When the (010) surface of PdNiAu2Sn6 in P21/c (9.6 Å film) is calculated with HSE06 hybrid DFT, the theoretical band gap is 0.0 eV.
When an As atom occupying a S lattice site (site 1 of 4) in monoclinic ordered In₀.₇₅Ga₀.₂₅S in P2/m, monoclinic (1 in every 16 substituted) is calculated with r2SCAN meta-GGA, the theoretical widest gap near the Fermi level is 1.185 eV and the theoretical gap between filled and empty levels is 0.000 eV.
When orthorhombic LaPdZn in Pnma, orthorhombic is calculated with SOGGA, the density of states within about 0.4 eV of the Fermi level is 0.661 states/eV per atom.
We ran HISS on orthorhombic ordered CoTeCl₀.₅Br₀.₅ in Pmm2, orthorhombic and found that its magnetic moment is 0.1 μB/atom.
We ran GGA-PBEsol on a Ge atom occupying an In lattice site (6-fold site) in orthorhombic In₂BiSe₄ in Imma, orthorhombic (1 in every 8 substituted) and found that its substitution energy is 0.4 eV.
We ran r2SCAN meta-GGA on an Au atom occupying a Pt lattice site in tetragonal Pt₂CuGa in P4/mmm, tetragonal (12.5% Au substitution) and found that its lattice constant a is 3.966 Å, its lattice constant c is 3.594 Å, its mean distance from the doped site to its 12 nearest neighbours is 2.742 Å and its change in volume per atom is 1.227 %.
When a neutral Ni antisite on the Ge site in orthorhombic Ni₅Ge₂ in Cccm, orthorhombic (28-atom supercell, Ni-rich conditions) is calculated with mBEEF (remark: doubtful: it includes the strain energy of another functional's geometry), the formation energy is 0.8 eV.
We ran r2SCAN meta-GGA on a (11-20)-oriented surface of hexagonal Hf₂S (dihafnium sulfide) in P6₃/mmc, hexagonal (t_film = 10.0 Å) and found that its density of states within about 0.2 eV of the Fermi level is 0.469 states/eV per atom.
When a (001)-cut slab of Ti₂Co (film thickness ~10 Å, {100}-oriented with respect to the parent cubic axes) is calculated with r2SCAN meta-GGA, the magnetic moment is 0.5 μB/atom.
We ran GGA-PBEsol on a (001)-oriented surface of monoclinic HfWS₄ in P2₁, monoclinic (t_film = 11.7 Å) and found that its mean distance to the nearest neighbour is 2.412 Å, its distance between the film's outermost nuclei is 11.46 Å and its shortest distance between two atoms is 2.316 Å.
When a neutral vacancy on the Ti sublattice (site 4 of 4) in triclinic Ti₃Se₅ in P-1, triclinic (32-atom simulation cell) is calculated with HISS, the density of states within about 0.4 eV of the Fermi level is 0.212 states/eV per atom.
When a (10-10)-oriented surface of trigonal Pd₂Ag₇ in P-31m, trigonal (t_film = 12.8 Å) is calculated with DFT-LDA (remark: doubtful: it includes the strain energy of another functional's geometry), the surface energy is 1.7 J/m2.
When a (100)-oriented surface of orthorhombic Al₂BP₃ in Imm2, orthorhombic (t_film = 9.0 Å) is calculated with GGA-PBEsol, the surface energy is 0.9 J/m2.
When monoclinic ordered ScPtGa₁.₅Al₀.₅ in Cm, monoclinic is calculated with r2SCAN+SOC, the density of states within about 0.2 eV of the Fermi level is 0.354 states/eV per atom.
We ran r2SCAN meta-GGA on a neutral vacancy on the Ta sublattice (14-fold site) in orthorhombic Ta₃Ru₄Cu in Pmmm, orthorhombic (32-atom simulation cell) and found that its mean outward shift of the defect site's first shell of neighbours is -0.021 Å and its largest shift of a host atom is 0.131 Å.
We ran r2SCAN meta-GGA on a Ge atom occupying a P lattice site (next to 4 Al) in trigonal GaAl₅N₃P₃ in P3m1, trigonal (1 in every 12 substituted) (remark: doubtful) and found that its substitution energy is 2.3 eV.
When artroeite (H₂PbAlO₂F₃) is calculated with HSE12+SOC, the theoretical smallest direct gap is 6.074 eV.
When tetragonal Zr₂Ni₂Li in P4/mbm, tetragonal is calculated with DFT-LDA, the density of states within about 0.4 eV of the Fermi level is 0.804 states/eV per atom.
We ran GGA-PBEsol on tetragonal MgY₂Sc in P4/mmm, tetragonal and found that its bulk modulus is 44 GPa.
When a free-standing 2D crystal of monoclinic ordered HfS₁.₅Se₀.₅ in Pm, monoclinic (4 layers thick) is calculated with DFT-LDA, the electron affinity is 5.4 eV.
When an Au atom occupying a Ru lattice site (8-fold site) in tetragonal NbRu₂RhAl₂ in P4mm, tetragonal (1 in every 8 substituted) is calculated with DFT-LDA, the density of states within about 0.4 eV of the Fermi level is 0.499 states/eV per atom.
When an As atom occupying a Te lattice site (site 3 of 5) in a sheet of In₂Ga₄Te₅Se (1 in every 15 substituted) is calculated with HSE06 hybrid DFT, the theoretical widest gap near the Fermi level is 1.576 eV and the largest spin moment on one atom is 0.171 μB.
We ran MACE-MPA-0 (machine-learned potential) on tetragonal Cd₂Sc₃Ag in P4/mmm, tetragonal and found that its shear modulus (Hill average) is 32.44 GPa, its Young's modulus (Hill average) is 83.70 GPa, its elastic constant C11 is 89.31 GPa, its elastic constant C12 is 53.77 GPa, its elastic constant C13 is 57.21 GPa and its elastic constant C33 is 83.42 GPa.
We ran mBEEF on a neutral Ru interstitial in trigonal RuTlTeO₆ in P312, trigonal (27-atom cell, chemical potentials of the pure elements) (remark: doubtful: it includes the strain energy of another functional's geometry) and found that its formation energy is 1.4 eV.
When a neutral Ag antisite on the Cu site in monoclinic Ag₅Cu₂ in C2/m, monoclinic (35-atom supercell, Cu-rich conditions) is calculated with HSE06 hybrid DFT (remark: doubtful: it includes the strain energy of another functional's geometry), the formation energy is 0.1 eV.
We ran r2SCAN meta-GGA on a neutral O vacancy (site 2 of 3) in SrPO3F in P21/c (24-atom cell) and found that its mean outward shift of the defect site's first shell of neighbours is -0.200 Å and its largest shift of a host atom is 0.210 Å.
We ran DD-RSH-CAM on a neutral vacancy on the O sublattice (site 1 of 6) in monoclinic MgSc₆HfO₁₂ in C2, monoclinic (40-atom simulation cell) and found that its theoretical widest gap near the Fermi level is 3.867 eV and its theoretical gap between filled and empty levels is 3.180 eV.
When a (110) film of Hf2Au3Cu (about 7 Å thick, with Hg for the outermost Au) is calculated with GGA-PBEsol (remark: doubtful: the run may have ended in a false, metastable or unconverged electronic or spin state), the magnetic moment is 0.0 μB/atom.
We ran HISS on a (010)-oriented surface of monoclinic Ga₂BP₃ in Cm, monoclinic (t_film = 16.3 Å) and found that its theoretical smallest direct gap is 1.823 eV.
We ran OFR2 on triclinic Ti₁₀ON in P-1, triclinic (remark: doubtful: it includes the strain energy of another functional's geometry) and found that its energy of mixing from Ti5O and Ti5N in the C2/c structure is -2.658 meV/atom.
We ran vdW-DF-cx on a neutral V-on-Ti antisite in TiV2N in P4/nmm (32-atom cell) and found that its density of states within about 0.4 eV of the Fermi level is 0.832 states/eV per atom.
When a neutral Al-on-Mo antisite (14-fold site) in TiNb2Mo4Al in R-3m (32-atom cell, from the pure elements) is calculated with r2SCAN meta-GGA, the formation energy is -0.6 eV.